Calculated properties

| Crystal | Symmetry | Method | Remark | net spin moment [μ_B/atom] |
|---|---|---|---|---|
| Zn2BiSb3 | P41 | r2SCAN+rVV10 | - | 0.00 |
| GaPtNb | F-43m, cubic | r2SCAN | - | 0.00 |
| ZrNbReSiO10 | P42 | r2SCAN | - | 0.00 |
| Ta<sub>3</sub>Lu<sub>2</sub>N<sub>4</sub> | P6<sub>3</sub>/mmc, hexagonal | r2SCAN | - | 0.00 |
| In3SbO6 | R-3 | r2SCAN | - | 0.00 |
| Li4MgTe3 | R-3m | r2SCAN+rVV10 | - | 0.00 |
| NO<sub>2</sub>B<sub>2</sub>F<sub>7</sub> | C2, monoclinic | r2SCAN+rVV10 | - | 0.00 |
| Bi<sub>2</sub>AlCaLi | P2/m, monoclinic | HSE06 | - | 0.00 |
| RuKO<sub>3</sub> | P6<sub>3</sub>/mmc, hexagonal | r2SCAN | - | 0.00 |
| beta-VAg<sub>3</sub>O<sub>4</sub> | - | r2SCAN | - | 0.00 |
| V5S8 | C2/m | r2SCAN | - | 0.00 |
| NiPtS2 | P42/m | r2SCAN | - | 0.00 |
| Ca2(O2)F2 | P-1 | r2SCAN+rVV10 | - | 0.00 |
| VCrO<sub>2</sub>ClF | I4/m, tetragonal | r2SCAN+U | - | 0.00 |
| NbZr<sub>2</sub>O<sub>2</sub>N<sub>3</sub> | Cmc2<sub>1</sub>, orthorhombic | r2SCAN | - | 0.00 |
| AlBe<sub>12</sub>B<sub>6</sub> | C2/m, monoclinic | r2SCAN | - | 0.00 |
| V<sub>2</sub>O<sub>2</sub>ClF | I4/m, tetragonal | r2SCAN+U | the magnetic order is undecided | 0.67 |
| Mn<sub>3</sub>Co<sub>3</sub>Ge<sub>2</sub>Te<sub>4</sub> | P-6m2, hexagonal | PBEsol | the magnetic order is undecided | 0.15 |
| W<sub>2</sub>Ga<sub>16</sub>O<sub>24</sub>Se<sub>3</sub>S | Pm, monoclinic | HSE06+D3 | - | 0.00 |
| Mo<sub>5</sub>GdO<sub>8</sub> | P2<sub>1</sub>/c, monoclinic | r2SCAN+U | - | 0.00 |
| Cr<sub>2</sub>V<sub>2</sub>C<sub>3</sub> | Cmcm, orthorhombic | r2SCAN | the magnetic order is undecided | 0.00 |
| Bi5Pd2Ge3Sb5O30 | C2 | r2SCAN+rVV10 | - | 0.00 |
| InHf<sub>6</sub>Sb | Pm-3, cubic | r2SCAN | - | 0.00 |
| YGeAsO<sub>6</sub> | P312, trigonal | HSE06 | - | 0.00 |
| Li<sub>2</sub>Te | P4/nmm, tetragonal | HSE06 | - | 0.00 |
| CuNi<sub>3</sub>MnGd | R3m, rhombohedral | r2SCAN | - | 0.35 |
| PbMg<sub>3</sub>O | Pm-3m, cubic | r2SCAN+rVV10 | - | 0.00 |
| Ba3Yb2Co2N4 | Pccn | r2SCAN | - | 0.00 |
| SiI<sub>2</sub> | R-3m, rhombohedral | r2SCAN+D4 | - | 0.00 |
| AlMgPS | P3m1, trigonal | HSE06 | - | 0.00 |
| Dy2MgGe2 | P4/mbm | r2SCAN | 4f moments left out | 0.00 |
| Fe<sub>3</sub>Re<sub>2</sub>Si<sub>8</sub> | I4<sub>1</sub>/a, tetragonal | r2SCAN | - | 0.00 |